Crystal	Space group	Theory	Result
K2NiF4-type cesium tetrachlorocadmate	I4/mmm, No. 139	r2SCAN+rVV10	field gradient Vzz (Cs) -1.15 ×10²¹ V/m²; field gradient's asymmetry (Cs) 0.00; quadrupole coupling size (Cs) 0.095 MHz; highest NQR line (Cs) 0.020 MHz; field gradient Vzz (Cd) -3.98 ×10²¹ V/m²; field gradient's asymmetry (Cd) 0.00
BSeZr2	R-3m, No. 166	r2SCAN meta-GGA	field gradient Vzz (Zr) 1.28 ×10²¹ V/m²; field gradient's asymmetry (Zr) 0.00; quadrupole coupling size (Zr) 5.44 MHz; highest NQR line (Zr) 1.63 MHz; field gradient Vzz (B) 0.05 ×10²¹ V/m²; field gradient's asymmetry (B) 0.00